gaseous InCl2(dmae), name: dichloro(2-dimethylaminoethoxo)indium by binary-encounter-Bethe (BEB) theory on G0W0 levels//ωB97X-D3(BJ) (remark: not checked against measurements) -> kiz (Maxwellian, Te = 2 eV) 5.1e-16 m³/s, kiz (Maxwellian, Te = 3 eV) 4.6e-15 m³/s, kiz (Maxwellian, Te = 5 eV) 3.1e-14 m³/s, kiz (Maxwellian, Te = 10 eV) 1.7e-13 m³/s
α-cristobalite SiO2(101) with 4.9 single silanols per nm², reaction O-ZrI3* + H2O → O-ZrI2(OH)* + HI (co-reactant's ligand exchange; following O-H* + ZrI4 → O-ZrI3* + HI; the grafted Zr is bonded to one O and one OH of the surface), 1.63 nm² cell by rev-vdW-DF2//r2SCAN+rVV10 (remark: not checked against measurements; includes a rearrangement of the surface) -> pre-reaction adsorption energy (negative = energetically favorable) -0.98 eV
In-site P near the Al2O3/InP(001) interface with indium-terminated InP, 0.4 Å into the InP from interface 1, the upper cation-terminated (001) face of InP against Al2O3, site bonded to 3 O + 2 P by DFT-r2SCAN (remark: one site in one model; shallow levels aren't counted; includes a wider rearrangement of the stack; a charge may be bound only by the small cell) -> charge state with minimum formation energy at the InP VBM 2 e, stable charge state for the Fermi level at the InP conduction band minimum 0.00 e
aqueous oxidation of the Ge-Ge bond of Ge(OH)2-Ge on an edge of a ten-atom cage cut from germanium and capped with H, as on a (100) face (a cluster model of germanium) by HO2⁻, with 3 extra water molecules treated explicitly, 1 mol L⁻¹ etchant, oxidation via a multistep mechanism by ωB97M-V/SMD//B3LYP-D4 (remark: this method missed its lab check) -> ΔEel(separated reactants → reactant complex) -59.2 kJ mol⁻¹, electronic energy of the first saddle point (Ge–O bond formation) measured from the separated reactants -40.3 kJ mol⁻¹, E_elec rel. to isolated reactants (INT, adduct) -65.3 kJ mol⁻¹, ΔE_TS2 vs. isolated reactants, Ge-O formation + Ge-Ge scission + O-O scission + H transfer 3.8 kJ mol⁻¹, electronic energy of the product complex relative to the isolated reactants -424.0 kJ mol⁻¹
aqueous cleavage of the Hf-O bond of Hf(OSiH3)2(OH)-OSiH3 (a cluster model of a silicate of Hf) by water, 3 extra explicit H2O, pure water, hydrolysis reaction by ωB97M-V/SMD//B3LYP-D4 (remark: this method missed its lab check; includes the metal's uptake of water; the metal may hold too few waters; forms with a further bridge, which can be much lower, were left out) -> complexation free energy at 25 °C (reactant complex minus separated reactants) -44.5 kJ mol⁻¹, ΔG‡ (Hf–O cleavage, 25 °C, vs. separated reactants) 15.6 kJ mol⁻¹, Gibbs free energy change from the separated reactants to the product complex at 25 °C -19.1 kJ mol⁻¹
short-circuited Ru(0001)/Pca2_1-ZrO2(111)/Ru(0001) heterostructure, 6 cation planes thick, hcp Ru strained to fit the film, abrupt single-domain model, polarization counted from cubic fluorite, with 1/2 O removed and 1/2 F added for each outermost cation at its top interface, polarized toward the top interface by PBEsol with a finer k-mesh on r2SCAN+rVV10 geometries (remark: not checked against measurements; includes any change in the interface's reconstruction) -> energy change from the stoichiometric interface (relative to O2 and F2 at 0 K, uncorrected) -0.17 eV per O replaced
cubic GaP in F-43m, no. 216, primary knock-on phosphorus atom, PKA coordinated by 4 Ga, 144-atom supercell, 0 K, recoil direction [-0.2 -1 -0.57], 29° from the direction to a bonded neighbor, impact parameter 1.1 Å with the Ga atom 2.1 Å ahead, single trajectory, PKA energy 20.6 eV by r2SCAN molecular dynamics (remark: may be off, as a trajectory didn't conserve energy well) -> displacement of the primary knock-on atom from its lattice site at 38.06 fs 2.65 Å, displacement of the primary knock-on atom from its lattice site at 58.69 fs 2.89 Å, displacement of the primary knock-on atom from its lattice site at 85.79 fs 2.92 Å, displacement of the primary knock-on atom from its lattice site at 130.67 fs 3.48 Å, displacement of the primary knock-on atom from its lattice site at 192.72 fs 3.35 Å, displacement of the primary knock-on atom from its lattice site at 289.4 fs 2.61 Å
adsorbate-free AlN(10-10), ordered monolayer of the thiol C11H25NS (R-SH → RS* + H*, R = 11-aminoundecyl, H* on a surface anion), grafting density 4.32 molecules/nm², 2 per simulation cell by optB88-vdW on rev-vdW-DF2 geometries (remark: not checked against measurements) -> ΔE_rxn per molecule (vs uncoated surface + gas, negative if favourable) -4.37 eV
aqueous-phase acidic hydrolysis of the silicon–nitrogen bond by H3O⁺ in silicon nitride modeled as the SiF3-NHSi(NH2)3 cluster, 3 additional explicit H₂O, etchant at 1 mol L⁻¹, associative reaction path by LC-ωPBE-D3(BJ)/SMD//B3LYP-D4 (remark: this method missed its lab check; ωB97M-V's Si-N barriers are far below those from measured etch rates) -> ΔG‡ at 25 °C (maximum rise in G from the reactants or any prior minimum) 30.1 kJ mol⁻¹, log10 k (Eyring, per bond, k in s⁻¹, 25 °C, 1 M etchant) 7.5
an extra B atom in amorphous W36Si14N50, relaxed from the largest voids, mean over sites by DFT-r2SCAN (remark: not checked against measurements; a learned potential made the glass; the glass settled further at some sites) -> solution energy with respect to elemental bulk B -0.64 eV
(111) BaF2 surface, reaction Ba(OCH3)* + F* + CH3OH(g) → Ba(OCH3)2* + HF(g) at a top Ba atom (originally bonded to 7 F), 1.48 nm² surface cell by HSE06-D3(BJ)//r2SCAN+rVV10 (remark: not checked against measurements) -> reaction energy of the ligand's uptake 0.81 eV
cubic HfC in Fm-3m, no. 225, Fe impurity, chemical-potential range limited by precipitation of the pure elements or by vacancies forming spontaneously, without other compounds as competing phases by PBEsol on r2SCAN geometries (remark: the same calculation in r2SCAN missed its lab check) -> Q (V_C mechanism, equilibrium, Hf-rich, from the most stable site) 2.43 eV, C-rich equilibrium activation enthalpy of diffusion via V_C, with its most stable site as the zero of energy 6.08 eV
H_i in the interfacial region of GeO2 on Ge(001), d = 5.0 Å from interface 1 into a-GeO2, bonding: 1 O (q = +1), 1 O (q = -1) by DFT-r2SCAN (remark: one site in one model; includes a wider rearrangement of the stack; the H stays a proton, with its electrons on the stack's own atoms; not converged with the cell's size; its depth differs with its charge; the same calculation in HSE06 missed its lab check) -> Hubbard U of the defect level, U_eff, with q = 0 as the middle charge state 0.06 eV
gas-phase ion-pair formation e⁻ + Sn(OH)(iPr-amd) → Sn(OH)⁻ + iPr-amd⁺ (rearranged) + e⁻, iPr-amd: N,N'-diisopropylacetamidinato by PBE0-D3(BJ)//ωB97X-D3(BJ) (remark: not checked against measurements) -> Eth (thermochemical, 0 K) 8.19 eV
entrance-channel complex of the protolysis ReCl5(g) + (CH3)2NNH2(g) → Re(CH3N(CH3)NH)Cl4(g) + HCl(g), on the triplet surface by ωB97M-V//ωB97X-D3(BJ) (remark: not checked against measurements; strong spin-orbit coupling is left out) -> relative enthalpy ΔH at 298 K (isolated reactants taken as zero) -130.4 kJ mol⁻¹
polar orthorhombic HfO2 in Pca2_1, no. 29, La substituting for Hf paired with F substituting for O (La_Hf–F_O), ground-state structure at each charge state q by DFT-r2SCAN (remark: not checked against measurements) -> minimum principal component of the elastic dipole tensor for q = 0 (positive = expansive) 15.9 eV, median of the three elastic dipole tensor eigenvalues for the defect with charge 0 (positive when the crystal tends to expand) 17.2 eV, elastic dipole tensor, max. principal value (q = 0, > 0 for expansion) 24.8 eV
reaction Zr(CH3CH(CH2)CH3)CpCl2* → Zr(CH3C(CH2)CH3)CpCl2* + H* on Al-terminated D023-ZrAl3(110) by harmonic transition-state theory on r2SCAN+rVV10//rev-vdW-DF2 (remark: the same calculation in rev-vdW-DF2 missed its lab check on barriers; a bond is so stretched that an adsorbate may be little more than its pieces; the barrier may be too low, as DFT didn't follow the whole path) -> common logarithm of the rate constant of the back reaction in s⁻¹ per site, at 300 °C and unit coverages 10.1
single Pb adatom on monolayer WSe2 by HSE06+D3(BJ)//r2SCAN+rVV10 (remark: the same calculation in r2SCAN+rVV10 missed its lab check on metal adatoms) -> adsorption energy relative to the free atom (negative = bound) -1.172 eV
a-In-Ga-O (cation ratio In:Ga = 1:2), Ga atom (neighbours O at 1.81, 1.82 and 1.90 Å; H at 1.62 Å; nearest metal Ga at 3.15 Å; 1.62 Å from the defect) at an O vacancy holding one H (charge +1; as H on metal; the missing O was bonded to 2 In and 1 Ga; nearest metals Ga at 1.7 Å, In at 2.1 Å, In at 2.3 Å, Ga at 3.4 Å and Ga at 3.5 Å) by LAK ΔSCF on r2SCAN geometries (remark: not checked against measurements; a learned potential made the glass; without the cell's charged background, about 0.2 eV higher per unit of positive charge) -> Ga 2p XPS binding energy shift vs. the mean over Ga atoms in the defect-free film 0.26 eV
orthorhombic Si2N2O in Cmc2_1, no. 36, F substituting for O (F_O), spin-polarized, total moment 1 μB at charge state 0 and 0 μB at charge state -1, not the lowest-energy structure but a metastable one at charge state -1 by DFT-r2SCAN (remark: one charge is never the lowest (negative U); such energies were too low in their lab check) -> Eem for electron capture at q = 0 (vertical, if radiative) 0.24 eV, E_abs for electron photoemission to the conduction band from q = -1 (vertical) 3.02 eV, vertical luminescence energy for valence-band hole capture, initial defect charge -1 2.60 eV, vertical optical ionization energy, hole to the valence band, initial charge state 0 5.39 eV
a single Rh adatom on monolayer WS2 by rev-vdW-DF2 (remark: the same calculation in r2SCAN+rVV10 missed its lab check on barriers) -> Ea for hopping along the fast-diffusion direction 0.811 eV
hydrogen interstitial near the h-BN–1L MoS2 interface, 3.6 Å into the h-BN from interface 2, bonded to 1 N at charge +1, bonded to 2 B at charge -1, Fermi level at the VBM of monolayer MoS2, against H2 molecules by HSE06+D3(BJ) (remark: one site in one model; includes a wider rearrangement of the stack; not converged with the cell's size; not checked against measurements) -> formation energy (q = -1) 4.46 eV
gaseous SiH3(OtBu), name: (tert-butoxy)silane by binary-encounter-Bethe (BEB) theory on G0W0 levels//ωB97X-D3(BJ) (remark: not checked against measurements) -> total electron-impact ionization cross section Q_ion(12 eV) 0.214 Å², total electron-impact ionization cross section Q_ion(15 eV) 1.71 Å², total electron-impact ionization cross section Q_ion(20 eV) 5.66 Å², total electron-impact ionization cross section Q_ion(30 eV) 11.5 Å², total electron-impact ionization cross section Q_ion(50 eV) 16.3 Å², total electron-impact ionization cross section Q_ion(70 eV) 17.3 Å²
Fe_4 adsorbed on pristine β-Si3N4(0001), not reacted with the substrate by r2SCAN+rVV10 (remark: this method missed its lab check; an atom lies within the surface; the surface is metastable, as it has a lower form) -> ΔE(upright or heaped − flat-lying) -0.17 eV
O vacancy with added F near the interface of amorphous SiO2 on β-Ga2O3(-201), 1.0 Å on the β-Ga2O3 side of interface 1 by DFT-HSE06 (remark: one site in one model; not checked against measurements) -> passivation reaction energy (negative if exothermic) exchanging atoms with F2 molecules (Fermi level at mid-gap of β-Ga2O3) -4.09 eV, passivation reaction energy (negative if exothermic) from HF, releasing 1/2 H2 (Fermi level at mid-gap of β-Ga2O3) -1.19 eV
Σ11 (113)[1-10] symmetric tilt grain boundary in fluorite NiSi2, extension normal to the interface at 0 K, in-plane cell vectors frozen, 42-site bicrystal, minimum width 3.8 Å, interfaces 12 Å apart, 450 eV kinetic energy cutoff, strain relative to the solute-free bicrystal length, tensile stress positive by DFT-r2SCAN (remark: not fully relaxed) -> normal stress under 13.5% tensile strain 12.0 GPa
cubic RuTi in Pm-3m, no. 221, K diffusion by exchange with a vacancy, on the Ti sublattice, in a pair with one Ti vacancy by DFT-r2SCAN -> Bader atomic charge of potassium in the transition-state configuration 0.48 e, magnetic moment of K at the transition state 0 Bohr magnetons, V_rel (saddle point) 8.6 Å^3, shortest K–Ru separation in the transition-state geometry 2.73 Å, shortest K–Ti separation in the transition-state geometry 3.08 Å
β-Ga2O3 in C2/m, no. 12, Zn substituting for Ga paired with F substituting for O (Zn_Ga–F_O), charge 0, on the O site with 3 Ga at 1.84 to 1.94 Å and the Ga site with 4 O at 1.84 to 1.87 Å, atom: O with 2 Ga at 1.81 to 1.88 Å and 1 Zn at 1.87 Å, 1.9 Å from the defect by HSE06 ΔSCF on r2SCAN geometries (remark: such values missed their lab check) -> O 1s BE shift referenced to the same crystallographic site in the pristine host -0.57 eV, O 1s core-level shift with respect to the site-averaged pristine bulk value -0.44 eV
hexagonal VN in P-6m2, no. 187, Si diffusion by exchange with a vacancy, substituting for V, as a complex with a vacant V site by DFT-r2SCAN (remark: a structure wasn't relaxed in its final electronic state) -> Bader atomic charge of silicon in the transition-state configuration 2.62 e, magnetic moment of Si at the transition state 0.03 Bohr magnetons, V_rel (saddle point) 0.6 Å^3, shortest Si–N separation in the transition-state geometry 1.91 Å
gas-phase reaction of the precursor Rh(C2H4)2(acac) with the co-reactant SiH2Cl2, giving RhH(SiHCl2)(C2H4)2(acac) by oxidative addition, acac: acetylacetonate by r2SCAN-D4//ωB97X-D3(BJ) (remark: the same calculation in ωB97M-V missed its lab check on activation energies) -> enthalpy of activation at 298 K (singlet pathway, from separated reactants) 2.4 kJ mol⁻¹
the gas-phase protolysis Ga(OH)F2 + H2O → Ga(OH)2F + HF by PBE0-D3(BJ)//ωB97X-D3(BJ) -> heat of reaction ΔH at 298 K 18.9 kJ mol⁻¹
As-vacancy defect close to the Al2O3-on-InAs(001) interface (InAs termination: In), 2.0 Å into the InAs from interface 1, the upper cation-terminated (001) face of InAs against Al2O3, at a site bonded to 4 In, Fermi level at the VBM of InAs, against grey As by HISS (remark: one site in one model; includes a wider rearrangement of the stack; the defect moves or rebonds away from this site; not checked against measurements) -> formation energy (q = -1) 3.72 eV